According to WC, Al5N3PAs (Imm2, no. 44) has a calculated energy gap of 0.00 eV.

According to HSE06+D3, CH4N2S (P21212) (at 0.5 GPa) has a calculated energy gap of 4.28 eV.

At the GGA-PBEsol level, Ni3Fe3Mn (R3m, no. 160) (remark: doubtful) shows a calculated energy gap of 0.00 eV.

According to GGA-PBEsol, Zn2Pd3Cu3Ba8 (P1, no. 1) has a calculated energy gap of 0.00 eV.

According to HSE06+D3, CH7P7O4 (Pc, no. 7) (+1% biaxial strain in the (100) plane) has a calculated energy gap of 1.91 eV.

According to GGA-PBEsol, ZnMg3STe3 (R3m, no. 160) has a calculated energy gap of 1.52 eV.

At the PBEsol0 level, HgBe2Se3 (Cc, no. 9) shows a calculated energy gap of 3.16 eV.

According to vdW-DF-cx, Ag6Ni5Mn (Immm, no. 71) has a calculated energy gap of 0.00 eV.

According to HSE, CrB-type scandium monosilicide (+3% biaxial strain in the (100) plane, other dimensions held) has a calculated energy gap of 0.00 eV. Experimentally, unstrained ScSi (Cmcm) has a band gap of 0 eV (metallic, no gap).

At the HSE06+D3(BJ) level, C17H22O5S (P1, no. 1) (at 1.5 GPa) shows a calculated energy gap of 4.59 eV.

According to HSE, MgAgAs-type PtTiGe (+2.4% biaxial strain in the (110) plane, other dimensions held) has a calculated energy gap of 1.45 eV.

According to GGA-PBEsol, Al3PtNi2 (P3m1, no. 156) (-1% biaxial strain in the (10-10) plane) has a calculated energy gap of 0.00 eV.

At the r2SCAN+SOC level, Sc4InSnC2 (P-6m2) shows a calculated energy gap of 0.00 eV.

According to r2SCAN+D3(BJ), Zr3Se2Te4 (P-3m1) has a calculated energy gap of 0.00 eV.

According to GGA-PBEsol, In4Hf2WO12 (P1) has a calculated energy gap of 0.00 eV.

According to AM05, BiBaK (P-62m, no. 189) has a calculated energy gap of 0.23 eV.